PBEsol predicts that Al substituted for Mo at the coincidence heterointerface between (110)-oriented tetragonal MoSi2 and (0001)-oriented β-Si3N4 (interfacial solute density of one atom per 0.53 nm², 3:1 surface cells in coincidence at 29.9°, Si3N4 side strained by 3.1% and 2.8%) (remark: not checked against measurements; an idealized interface, with no sites tried inside the Si3N4) has an E_seg at the most stable segregation site, relative to a substitutional site in bulk MoSi2 (negative if bound) of -2.89 eV.
r2SCAN gives Al occupying Mo sites at the (211) twin boundary of C11b MoSi2 (Mo substitutional site, 1.6 Å off the boundary plane, 1 solute/0.85 nm²) (remark: not checked against measurements) an E_seg vs. substitutional solute in bulk MoSi2 (E_seg < 0: segregation favored) of -1.33 eV.
r²SCAN+rVV10 gives P substituting for Si at the coincidence interface of tetragonal MoSi2(110) with bilayer graphene (0.71 nm² per solute atom, 4:13 coincidence of surface unit cells, 13.9° in-plane rotation, strain in graphene of 2.1% and 1.8%) (remark: not checked against measurements; an idealized interface, with no sites tried inside the graphene) an E_seg at the most stable segregation site, relative to a substitutional site in bulk MoSi2 (negative if bound) of -0.37 eV.